DFT-PBEsol gives Ti2IrCo5 (Amm2, no. 38) a DOS within ~0.2 eV of EF of 1.356 states/eV per atom. DFT-PBEsol gives Hf2Ge (I4/mcm) (+2% biaxial strain in the (001) plane) a DOS within ~0.2 eV of EF of 0.404 states/eV per atom. PBE+D3(BJ) gives Hf2TaS5Se (P3m1, no. 156) (+3% strain along [1-100], no Poisson relaxation) a DOS within ~0.2 eV of EF of 0.297 states/eV per atom, a strain energy of 7.987 meV/atom and a uniaxial tensile stress (negative in compression) of 4.108 GPa. DFT-PBE gives rock-salt titanium nitride (+3% uniaxial strain parallel to [001]) a DOS within ~0.2 eV of EF of 0.442 states/eV per atom, a ⟨vF⟩ of 6.743 10⁵ m/s, a strain energy of 13.21 meV/atom and a uniaxial tensile stress (negative in compression) of 13.80 GPa. DFT-PBEsol predicts that Nb2W3C2N3 (P-6m2, no. 187) ((0001) biaxial strain, ε = -2%) has a DOS within ~0.2 eV of EF of 0.288 states/eV per atom. Experiment gives In (A6, I4/mmm) a shear modulus of 3.68 GPa. DFT-PBE gives bcc indium a DOS within ~0.2 eV of EF of 0.481 states/eV per atom, a ⟨vF⟩ of 14.35 10⁵ m/s, a c11 of 34.60 GPa, a c12 of 35.70 GPa, a c44 of 9.27 GPa and a Hill-averaged shear modulus GH of 2.84 GPa. DFT-PBE gives CoCrGe2 (P2_1, no. 4) (-2% uniaxial strain parallel to [001]) a DOS within ~0.2 eV of EF of 0.730 states/eV per atom, a spin polarization near the Fermi level of -14.55 %, a highest spin moment of any atom of 0.862 μB, a strain energy of 3.052 meV/atom and a uniaxial tensile stress (negative in compression) of -3.749 GPa. DFT-PBEsol predicts that WSnS4 (Cmmm, no. 65) has a DOS within ~0.2 eV of EF of 0.454 states/eV per atom.